Computed values

## trigonal H6Li2O6Pt in P-3, #147, -0.75% (0001) biaxial strain
MACE-MPA-0+D3(BJ) (machine-learned potential) results
E_strain: 0.294 meV atom⁻¹
average in-plane stress (σxx + σyy)/2 (tensile > 0): -0.863 GPa